{"formula": "hydroxylated wurtzite ZnO(0001), with 5.6 bridging OH per nm²", "case": "Si atom (bonded to 3 H and N, and to O of the surface; one of 2 alike) of intact adsorbed trisilylamine, coverage 0.92 per nm²", "xc": "r2SCAN+rVV10", "remark": "the slab has an unscreened polarization field; at best metastable, as a reacted form is lower; a bond of the surface opens", "Si-H bond length (min) [Å]": 1.50, "largest bond length d(Si–H) [Å]": 1.62, "r(Si-N) [Å]": 1.80, "Si–O bond length to the surface [Å]": 1.75, "vertical position with respect to the top non-H surface atom prior to adsorption [Å]": 1.3}
{"formula": "tetragonal (P42/nmc) Hf0.5Zr0.5O2 with Al on 3.12% of the cation sites and P on 3.12% of the cation sites", "case": "stress-free, one quasi-random Hf15Zr15AlPO64 cell", "xc": "r2SCAN+rVV10", "remark": "the tetragonal cell is distorted, and is tetragonal only on average", "CN_eff(Al)": 4.8, "d_mean(Al), bond length [Å]": 1.893, "CN_eff(Hf)": 6.4, "d_mean(Hf), bond length [Å]": 2.122, "CN_eff(Zr)": 6.6, "d_mean(Zr), bond length [Å]": 2.141}
{"formula": "the reaction Ru(hfac)2(CO)2* + O* → Ru(hfac)(CO)2* + CF3C(O)2CHC(CF3)O* on Ru(0001) precovered with 5.0 O per nm²", "case": "1.59 nm² cell, hfac: hexafluoroacetylacetonate", "xc": "r2SCAN+rVV10//rev-vdW-DF2", "remark": "the same calculation in rev-vdW-DF2 missed its lab check on clean surfaces' barriers; only an estimate, as no saddle converged; the clean surface's cell may differ in width; the clean surface's value is doubtful; it binds differently on the clean surface", "ETS(covered) − ETS(clean), both relative to the gas phase [eV]": 2.24}
{"formula": "rutile (titanium dioxide)", "case": "cobalt substitutional on titanium, charge 0, spin 1/2, about C1 symmetry, nucleus: O with 1 Co at 1.89 Å and 2 Ti at 1.92 to 1.98 Å, 1.89 Å from the atom with the most spin, mean of 3 alike", "xc": "r2SCAN on HSE06 geometries", "remark": "a lower, rearranged state exists", "oxygen-17 quadrupole coupling constant (QCC) [MHz]": -5.19, "integrated spin magnetization in the atom's Voronoi volume [electrons]": 0.009}
{"formula": "amorphous In-Ga-O with In:Ga = 1:1", "case": "O atom (bonded to 1 In and 2 Ga; 2.71 Å from the defect) at an O vacancy holding one H (charge -1; as H on metal; the missing O was bonded to 1 In and 2 Ga; nearest metals Ga at 1.6 Å, Ga at 1.6 Å, In at 2.3 Å, In at 3.4 Å and Ga at 3.6 Å)", "xc": "r²SCAN", "remark": "not checked against measurements; a learned potential made the glass; metals trap two of the electrons, and in HSE06 such forms are almost never as stable as charge +1; without the cell's charged background, about 0.2 eV higher per unit of positive charge; with the core hole its sign may differ", "initial-state ΔBE(O 1s) vs. the O mean in the defect-free film [eV]": -0.01, "initial-state oxygen 1s core-electron binding energy minus that of the same atom without the defect [eV]": 0.04}
{"formula": "amorphous-phase Si2N2O", "case": "reaction Si-N + HCl → Si-Cl + H-N of one molecule with one Si-N bond, at one 1.72 Å bond picked as typical, with the attacked Si bonded to 4 N, and the leaving N to 3 Si at angles of 118° and 128° to the bond", "xc": "r2SCAN+rVV10", "remark": "this method missed its lab check on reaction energies; a learned potential made the glass; other bonds change too; the molecule splits at another bond first; the attacked bond doesn't fully break", "net reaction energy E_rxn (reference: molecule in vacuum and empty glass matrix, negative values favorable) [eV]": 1.36}
{"formula": "chlorine atom adsorbed on Al/Ni-terminated NiAl (110) with Al precoverage of 12.8 per nm²", "case": "0.94 nm² cell", "xc": "optB88-vdW//rev-vdW-DF2", "remark": "the same calculation in rev-vdW-DF2 missed its lab check on clean surfaces; the surface itself rearranges", "adsorption energy E_ads (negative = bound) [eV]": -3.88, "ΔE_ads relative to the clean surface (positive = weaker adsorption) [eV]": -0.60}
{"formula": "hexagonal lanthanum oxide", "case": "iron substitutional on lanthanum, net spin 5 μB at charge 0 and 4 μB at charge -1", "xc": "DD-r2SCAN", "configuration coordinate displacement ΔQ for the 0/-1 transition [amu^½ Å]": 5.09, "largest shift in atomic position between the relaxed 0 and -1 charge states [Å]": 0.78}
{"formula": "wurtzite aluminum nitride", "case": "hafnium substitutional on aluminum, charge 0, spin 1/2, about Cs symmetry, nucleus: Al with 4 N at 1.87 to 1.90 Å, 5.33 Å from the atom with the most spin, mean of 2 alike", "xc": "DD-PBE0 on HSE06 geometries", "quadrupole coupling constant CQ(²⁷Al) [MHz]": 2.25, "integrated spin magnetization in the atom's Voronoi volume [electrons]": 0.008}
{"formula": "Si(111), with one OH on each top Si atom", "case": "ordered monolayer of the silanetriol C10H7F17O3Si (O-H* + R-Si(OH)3 → O-Si(OH)2R* + H2O, R = 1H,1H,2H,2H-perfluorodecyl), 3.13 molecules per nm², 2 per cell", "xc": "optB88-vdW on rev-vdW-DF2 geometries", "remark": "not checked against measurements; the silanes aren't cross-linked", "per-molecule reaction energy ΔEr (from the uncoated surface and gaseous reactant, ΔEr < 0 favorable) [eV]": -2.20}
{"formula": "ordered Mg0.5Zn0.5Se", "sg": "No. 115", "case": "phosphorus substitutional on magnesium, an ordered alloy, with the pure elements as reservoirs", "xc": "rev-vdW-DF2 with HSE06 band edges", "remark": "not checked against measurements", "formation energy (EF = Eg/2) [eV]": 4.06, "favored charge state for the Fermi level at the gap center [e]": 1}
{"formula": "hydrogenated amorphous carbon (a-C:H) with 36% H (modelled as C96H54)", "case": "one CO2 molecule, at one cell's bottleneck, in a ring of 23 C atoms, centred 1.52 Å from the nearest atom of the undisturbed glass, closest contact O to H 1.83 Å", "xc": "PBE0-D3(BJ) on r2SCAN+rVV10 geometries", "remark": "not checked against measurements; the glass is a bond-switching model; for the intact gas, which may also react with the glass", "activation energy for permeation, from the gas phase to the top of the easiest path through the glass [eV]": 2.01, "diffusion activation energy ED (maximum along the most favourable pathway through the glass, measured from the most stable site) [eV]": 1.78}
{"formula": "substitutional Cu on a Mo site at the tetragonal MoSi2(110)/bcc Ta(110) coincidence interface", "case": "one solute atom per 1.06 nm², matched at 3:7 surface cells, rotated by 24.7°, Ta strained by 1.4% and -3.1%", "xc": "RPBE", "remark": "not checked against measurements; an idealized interface, with no sites tried inside the Ta", "solute segregation energy to the energetically preferred site from a substitutional site in bulk MoSi2 (negative if bound) [eV]": -1.49}
{"formula": "amorphous In-Zn-O with In:Zn = 5:1", "case": "In atom (bonded to 6 O; 2.73 Å from the defect) at interstitial H (charge +1; as a hydroxyl; nearest metals Zn at 2.5 Å, In at 2.6 Å, In at 2.7 Å, In at 2.9 Å and In at 3.1 Å)", "xc": "r²SCAN", "remark": "such values missed their lab check, which had only other elements; a learned potential made the glass", "indium-115 quadrupolar coupling C_Q [MHz]": 352, "electric-field-gradient (EFG) asymmetry η": 0.87}
{"formula": "platinum silicide (PtSi)", "sg": "No. 62", "case": "(100) cleavage, MnP-type structure, axes b < a < c, cut between atomic planes 0.81 Å apart, with Si outermost on both sides", "xc": "r²SCAN", "remark": "in r2SCAN the structure is unstable, or nearly so, even before it's strained; another cut of this plane is weaker", "traction at a rigid opening displacement of 0.15 Å [GPa]": 14.9, "traction at a rigid opening displacement of 0.3 Å [GPa]": 23.2, "traction at a rigid opening displacement of 0.45 Å [GPa]": 26.8, "traction at a rigid opening displacement of 0.55 Å [GPa]": 27.3, "traction at a rigid opening displacement of 0.6 Å [GPa]": 27.2, "traction at a rigid opening displacement of 0.8 Å [GPa]": 24.8}
{"formula": "ZnInGaO4", "sg": "R3m", "case": "interstitial H, ordered model, charge +1", "xc": "PBEsol (partly with r2SCAN force constants) + T-matrix", "remark": "not checked against measurements; the defect's scattering is probably a little low; a charged defect's resonance can depend on the cell's size; the real, disordered material conducts heat much less well; rough, as an atom is too loosely held to be harmonic", "ν_res, lowest resonant scattering frequency of phonons, sharp or broad, from phase shifts [THz]": 2.1}